* Ca2CrMoO8 (I-4m2): Hartree-Fock (remark: doubtful: it includes the strain energy of another functional's geometry) ΔE_mix vs. I41/amd CaCrO4 and I41/amd CaMoO4 -0.642 meV atom⁻¹